First-principles data

crystal, symmetry, functional, remark, result
Pt3Ag2, P-3m1, AM05, doubtful: it includes the strain energy of another functional's geometry, ΔHf 0.00 eV atom⁻¹
CuAg, Pmmn, PBEsol, -, DOS near EF (about ±0.2 eV) 0.298 states/eV per atom; average vF 9.675 10⁵ m/s; shear modulus (VRH average) 34.71 GPa; isotropic Young's modulus in the Voigt–Reuss–Hill (VRH) scheme 95.99 GPa; direction-averaged ωp 8.634 eV; directionally averaged resistivity–mean free path product 7.780 10⁻¹⁶ Ω m²